{"formula": "Pd₆Au₃In₂Bi", "sg": "Fmmm, #69", "case": "magnesium at the gold position (next to 4 Bi and 8 Pd), 1 in 6", "xc": "PBEsol", "DOS within ~0.4 eV of E_F [states/eV per atom]": 0.408}
{"formula": "Zr2CN", "sg": "P4/mmm", "xc": "revPBE", "DOS within ~0.4 eV of E_F [states/eV per atom]": 0.239}
{"formula": "PbGe3", "sg": "P-4m2", "case": "Sb substituting for Pb, 1 in 8", "xc": "RPBE", "DOS within ~0.4 eV of E_F [states/eV per atom]": 0.152}
{"formula": "ThNi₂", "sg": "Fd-3m, #227", "xc": "r2SCAN+rVV10", "DOS within ~0.4 eV of E_F [states/eV per atom]": 0.964}
{"formula": "Li₂Fe₂CS", "sg": "P4mm, #99", "xc": "RPBE", "remark": "doubtful", "DOS within ~0.4 eV of E_F [states/eV per atom]": 0.468}
{"formula": "NbMo₂", "sg": "Fmmm, #69", "case": "tantalum at the niobium position, 12.5% Ta", "xc": "PBEsol", "DOS within ~0.4 eV of E_F [states/eV per atom]": 0.579}
{"formula": "pyrite-type palladium diselenide", "xc": "LDA", "DOS within ~0.4 eV of E_F [states/eV per atom]": 0.562}
{"formula": "Li2ZrRh4Bi", "sg": "R-3m", "case": "neutral Li-on-Rh antisite (14-fold site), 32-atom cell", "xc": "PBEsol", "DOS within ~0.4 eV of E_F [states/eV per atom]": 0.385}